Q: What does DFT-HSE06 give for CrAl<sub>2</sub> (Cmcm)?
A: The calculated energy band gap is 0.0 eV.

Q: What does DFT-r2SCAN give for Ni<sub>6</sub>Ge<sub>5</sub> (C2/m)?
A: The N(E<sub>F</sub>) is 0.29 per eV per atom.

Task: estimate the DFT-r2SCAN result for Li<sub>2</sub>PtTeO<sub>6</sub> (Pnn2).
Answer: density of states effective mass for electrons 3.8 m_0, N<sub>c</sub> at 300 K 1.8e+20 cm⁻³, energy offset of the second conduction band from the first 0.18 eV, effective mass (holes) 3.3 m_0, density of states effective mass of holes 4.0 m_0 and effective density of states in the valence band at 300 K 2e+20 cm⁻³

Q: What does DFT-HSE06 give for C<sub>17</sub>H<sub>17</sub>BrO<sub>5</sub> (P2<sub>1</sub>)?
A: The calculated smallest valence-to-conduction band separation at the same k-point is 4.63 eV and the calculated band gap with SOC is 4.63 eV.